First-principles data

With DFT (r2SCAN), we obtain for SrBiNbO$_5$ [P2$_1$/c] a net magnetization of 0.0 Bohr magnetons per atom.

Calculations on LiBe4H5(BH4)4 [I-4] with DFT (r2SCAN) yield a net magnetization of 0.0 Bohr magnetons per atom.

With optB86b-vdW, we obtain for CuTe$_2$F [P2$_1$/c] a net magnetization of 0.0 Bohr magnetons per atom.

With r²SCAN+rVV10, we obtain for IrO(NO3)2 [P21/m] a net magnetization of 0.0 Bohr magnetons per atom.

With DFT (r2SCAN), we obtain for Ce$_3$EuErN$_5$ [P$\bar{3}$m1] (remark: 4f moments left out; the magnetic order is undecided) a net magnetization of 0.8 Bohr magnetons per atom.

Calculations on LaAuS [C2/m] with r²SCAN+rVV10 (remark: the magnetic order is undecided) yield a net magnetization of 0.0 Bohr magnetons per atom.

Calculations on Rb$_2$Ba$_2$OTe$_2$ [I4/mmm] with DFT (r2SCAN) yield a net magnetization of 0.0 Bohr magnetons per atom.

Calculations on Nb$_3$Mo$_2$C [P4/nmm] with DFT (r2SCAN) yield a net magnetization of 0.0 Bohr magnetons per atom.

Calculations on SnV2O6 [P-31m] with DFT (r2SCAN) yield a net magnetization of 0.2 Bohr magnetons per atom.

Calculations on Sr$_5$V$_6$O$_{18}$ [Pmmm] with DFT (r2SCAN) yield a net magnetization of 0.0 Bohr magnetons per atom.

Calculations on bismuth aluminum oxide (BiAl2O5) [No. 58] with r²SCAN+rVV10 yield a net magnetization of 0.0 Bohr magnetons per atom.

With r²SCAN+rVV10, we obtain for NbPdS$_3$ [Immm] a net magnetization of 0.0 Bohr magnetons per atom.

With r²SCAN+rVV10, we obtain for CuMgNiCoSe$_4$ [R3m] (remark: the magnetic order is undecided) a net magnetization of 0.0 Bohr magnetons per atom.

With DFT (r2SCAN), we obtain for La$_2$Er$_2$In$_3$Al [Fmm2] (remark: 4f moments left out) a net magnetization of 0.0 Bohr magnetons per atom.

With r²SCAN+U, we obtain for Ba$_2$Fe$_3$O$_6$(O$_2$) [C2] a net magnetization of 0.0 Bohr magnetons per atom.

Calculations on LaCu$_2$Au$_4$ [P2$_1$2$_1$2$_1$] with DFT (r2SCAN) yield a net magnetization of 0.0 Bohr magnetons per atom.